amorphous GaF3, reaction Ga(HCOO)3* → Ga vacancy + Ga(HCOO)3(g) at a top Ga atom (originally bonded to 5 F), 1.39 nm² cell
functional: r²SCAN+rVV10
remark: not checked against measurements; one site of one small amorphous model
etch product desorption energy: 3.02 eV

MnCl2 surface with (10-14) orientation, reaction Mn(Me2amd)* + Cl* → Mn vacancy + MnCl(Me2amd)(g) (Me2amd = N,N'-dimethylacetamidinate) at a top Mn atom (originally bonded to 5 Cl), 1.58 nm² surface cell
functional: r²SCAN+rVV10
remark: not checked against measurements
etch product desorption energy: 2.73 eV

fluorinated rutile SnO2 (110) facet with 9.3 × 10¹⁴ F atoms/cm², reaction Sn(dmae)2* + 2 F* → Sn vacancy + SnF2(dmae)2(g) (dmae = 2-dimethylaminoethoxide) at a top Sn atom (originally bonded to 5 O and 1 F), 1.29 nm² surface cell
functional: r²SCAN+rVV10
remark: not checked against measurements; a ligand is more a radical than an anion; a state may be metastable; its electronic state is in doubt; sensitive to the slab's thickness
etch product desorption energy: 3.53 eV

fluorinated monoclinic ZrO2(-111), with 18.0 F per nm², reaction Zr(OiPr)2* + 2 F* → Zr vacancy + ZrF2(OiPr)2(g) at a top Zr atom (originally bonded to 6 F; already out on the surface, 6.4 Å from its lattice site), in a rebuilt form of the surface, 1.33 nm² cell
functional: RPBE//r²SCAN+rVV10
remark: not checked against measurements; includes a rearrangement of the surface; the last uptake includes an O atom's return to its site; the surface has many rebuilt forms, and lower ones may exist; the surface is metastable, as it has a lower form
etch product desorption energy: -0.04 eV

SnF4(001), reaction Sn(THF)* + 4 F* → Sn vacancy + SnF4(THF)(g) at a top Sn atom (originally bonded to 6 F), 1.65 nm² cell
functional: HSE06-D3(BJ)//r²SCAN+rVV10
remark: not checked against measurements
etch product desorption energy: 4.20 eV

AgCl surface with (100) orientation, reaction Ag(HCOO)* → Ag vacancy + Ag(HCOO)(g) at a top Ag atom (originally bonded to 4 Cl), 1.81 nm² surface cell
functional: r²SCAN+rVV10
remark: not checked against measurements; the whole slab distorted, so it may not be the real surface
etch product desorption energy: 2.95 eV

HfF4 surface with (100) orientation, reaction Hf(OiPr)2* + 2 F* → Hf vacancy + HfF2(OiPr)2(g) at a top Hf atom (originally bonded to 6 F), 1.52 nm² surface cell
functional: rev-vdW-DF2//r²SCAN+rVV10
remark: not checked against measurements; a state may be metastable
etch product desorption energy: 3.41 eV

fluorinated α-Al2O3(0001) with 15.3×10¹⁴ F/cm², reaction Al(CF3COO)2* + F* → Al vacancy + AlF(CF3COO)2(g) at a top Al atom (originally bonded to 3 O and 3 F), 1.37 nm² surface cell
functional: ωB97M-V//r²SCAN+rVV10
remark: not checked against measurements; a state may be metastable
etch product desorption energy: 3.02 eV

α-PdCl2(110), reaction Pd(NMe2)2* → Pd vacancy + Pd(NMe2)2(g) at a top Pd atom (originally bonded to 4 Cl), 1.55 nm² surface cell
functional: r²SCAN+rVV10
remark: not checked against measurements
etch product desorption energy: 5.82 eV

α-AlF3(01-12) at its sixfold-coordinated site, reaction Al(CH3)3* → Al vacancy + Al(CH3)3(g) at a top Al atom (originally bonded to 6 F), 1.92 nm² surface cell
functional: ωB97M-V//r²SCAN+rVV10
remark: not checked against measurements
etch product desorption energy: 3.38 eV

amorphous-state ZrF4, reaction Zr(OCH3)3* + F* → Zr vacancy + ZrF(OCH3)3(g) at a top Zr atom (originally bonded to 6 F), 1.39 nm² surface cell
functional: rev-vdW-DF2//r²SCAN+rVV10
remark: not checked against measurements; a state may be metastable; one site of one small amorphous model
etch product desorption energy: 3.20 eV

LaF3 surface with (0001) orientation, reaction La(SCH3)3* → La vacancy + La(SCH3)3(g) at a top La atom (originally bonded to 9 F), 1.33 nm² surface cell
functional: r²SCAN+rVV10
remark: not checked against measurements
etch product desorption energy: 6.86 eV